Calculated properties

When the gas-phase reaction MoEt4 → MoHEt3 + C2H4 is calculated with transition-state theory on PBE0-D3(BJ) (remark: not checked against measurements), the log10 of the first-order rate coefficient at the high-pressure limit, in s⁻¹, at 200 °C is -5.9, the log10 of the first-order rate coefficient at the high-pressure limit, in s⁻¹, at 300 °C is -2.7 and the log10 of the first-order rate coefficient at the high-pressure limit, in s⁻¹, at 400 °C is -0.5.